- C8H12CuN4O6V2 [P21/c, No. 14]: r2SCAN+rVV10 cell volume per atom 10 Å^3/atom
- Co2YLa2 [C2/c, No. 15]: r2SCAN DOS(E_F) 0.68 per eV per atom
- AgLiF4 [C2/c, No. 15]: r2SCAN average Bader charge of Li 0.92 e, average Bader charge of Ag 1.55 e, average Bader charge of F -0.62 e
- Zn3Co4Nb2 [C2/m, No. 12]: r2SCAN bulk modulus B 165 GPa
- LiWSbO6 [Pbcn]: r2SCAN oxygen 2p occupation number per atom 4.9, centroid of the occupied O 2p PDOS (E_VBM = 0) -2.27 eV
- Zr2AlFeCa3SiO12 [I-42d, No. 122]: r2SCAN+U band-gap shift per unit pressure 6.1 meV/GPa, calculated hydrostatic deformation potential of the gap (dE_g/dlnV) -0.81 eV, calculated a_V (lowest direct gap) -0.80 eV, logarithmic volume derivative of the magnetic moment 0.02, bulk modulus −V(∂P/∂V) 133 GPa
- KH2PO4 [P-1, No. 2]: r2SCAN formation enthalpy -2.0 eV per atom [experimental value: KH2PO4 (I-42d): formation enthalpy -1568.3 kJ/mol (298 K)]
- CoFe2 [I4/mmm, No. 139]: r2SCAN Fermi-level DOS projected onto Fe 3d orbitals (per eV per Fe atom) 0.27, Fermi-level DOS projected onto Co 3d orbitals (per eV per Co atom) 0.11
- KAuSe5 [Ibam]: r2SCAN+rVV10 electron effective mass m* 0.56 m0
- NiCa2Si [Amm2, No. 38]: r2SCAN DOS(E_F) 0.39 per eV per atom
- Zn2Cu2Ba3Sb4 [P-3m1, No. 164]: r2SCAN+rVV10 average atomic basin volume of barium from Bader analysis 28.1 Å3, average atomic basin volume of copper from Bader analysis 20.4 Å3, average atomic basin volume of zinc from Bader analysis 18.8 Å3, average atomic basin volume of antimony from Bader analysis 38.1 Å3
- Cd2Ca [Imma, No. 74]: r2SCAN interband imaginary permittivity ε″ at 3 eV 5.2, interband imaginary permittivity ε″ at 5 eV 4.3